Calculated properties

Within PET-OMat-S (machine-learned potential), Al3 Cu1 Li1 Ni1 Y3 (P-6) is found to have a formation energy of -0.42 eV/atom.

Ga1 La3 Zn2 (P4/mmm) ((100)-plane biaxial strain: -1.5%) was studied in HSE (remark: without LO-TO splitting), where its highest zone-center phonon equals 121 cm-1.

MgHgZnS3 (Imm2) was studied in PET-OMAD-S (machine-learned potential), where its formation energy equals -0.80 eV/atom.

Within BEEF-vdW, CsRb5Au2Br4 (C2/m) (-0.5% biaxial strain in the (001) plane) is found to have a volume of 46.7 Å³/atom.

Ta2 Ti1 W1 (Fm-3m) was studied in DFT-LDA (remark: doubtful), where its mean Fermi velocity equals 4.928 10⁵ m/s.

Al1 As4 B1 Ga1 In1 (Pm) (P = 6 GPa) was studied in HSE, where its calculated smallest direct gap equals 1.050 eV.

Within PET-MAD-S 1.6 (machine-learned potential), Ga2AsSb (Pmm2) is found to have a mean lattice thermal conductivity at 300 K of 17.89 W/(m K) and a mean lattice thermal conductivity at 300 K with a single isotope of each element of 18.20 W/(m K).

Within PET-OMat-S (machine-learned potential), ordered In0.8Al0.2P (I-4m2) (remark: without LO-TO splitting) is found to have a highest zone-center phonon of 401 cm-1.

LaTaO4 (I41/a) (+3.6% biaxial strain in the (001) plane) was studied in r²SCANh+SOC, where its calculated band gap equals 5.97 eV.

Within PBEsol+DMFT, LiRhTe2 (P-3m1) is found to have a largest lasting moment of a d shell in the paramagnet of 0.050 μB, a largest instantaneous moment of a d shell of 1.134 μB and a mass enhancement of the quasiparticles of 1.051.

YAu2Ga2 (I4/mmm) was studied in r²SCAN, where its formation energy equals -0.65 eV/atom.

Within SCAN+rVV10, CuAu-I ordered InGaAs2 (P-4m2) (+3% uniaxial strain along [001]) is found to have a volume of 25.5 Å³/atom.

Within HSE, As5 B1 Ga4 (R3m) (under uniaxial strain of -1% in the [11-20] direction) is found to have a calculated band gap of 0.61 eV.

Within GGA-PBEsol, Nb2 Ti1 (Cmcm) is found to have a calculated band gap of 0.00 eV.

Li3 Lu2 Sc1 Se6 (P-31m) was studied in WC, where its volume equals 21.1 Å³/atom.

Within DFT-LDA, B1 C1 Cs1 (P-6m2) is found to have a density of states within about 0.2 eV of the Fermi level of 0.089 states/eV per atom.

Within GGA-PBEsol, Br3 In1 Sn1 (C2/m) (remark: doubtful) is found to have a static dielectric constant of 27.8.

Within GGA-PBEsol, ZrBiSe (Immm) is found to have a volume of 24.0 Å³/atom.

TiGeSi2O8 (Immm) (+0.8% biaxial strain in the (001) plane) was studied in GGA-PBEsol, where its static dielectric constant equals 22.5.

Within r²SCAN+SOC, ordered Hf0.5Zr0.5PdCuAl (P-4m2) is found to have a density of states within about 0.2 eV of the Fermi level of 0.388 states/eV per atom.

Within HSE, In2 N4 Sc1 Y1 (I4/mmm) is found to have a lattice constant a of 4.682 Å, a lattice constant c of 9.316 Å, a density of 6.821 g/cm³, a mean distance to the nearest neighbour of 2.297 Å, a shortest distance from In to its first shell of neighbours of 2.329 Å and a longest distance from In to its first shell of neighbours of 2.343 Å.

Ru2AlSi (Fm-3m) (-0.5% uniaxial strain along [110]) was studied in HSE, where its density of states within about 0.2 eV of the Fermi level equals 0.216 states/eV per atom, its mean Fermi velocity equals 10.48 10⁵ m/s, its energy relative to the unstrained cell equals 0.273 meV/atom and its uniaxial stress, positive in tension equals -1.540 GPa.

Pb3CdTe4 (C2/m) was studied in HSE, where its calculated smallest direct gap equals 1.462 eV.

Cd1 Pb1 Se3 Sn2 Te1 (Pmmm) was studied in PET-MAD-S 1.6 (machine-learned potential), where its formation energy equals -0.48 eV/atom.